First-principles data

Crystal  System  Method  Remark  Adsorption-induced change in the spin magnetic moment of the ferromagnetic slab [μB per molecule]
clean Co(0001)  ordered monolayer of the carboxylic acid C12H22O2 (R-COOH → RCOO* + ½ H2, R = undec-10-enyl), molecular coverage 5.44 nm⁻², 2 per periodic cell  r²SCAN+rVV10 on rev-vdW-DF2 geometries  not checked against measurements; uncertain by about 0.2 μB  0.2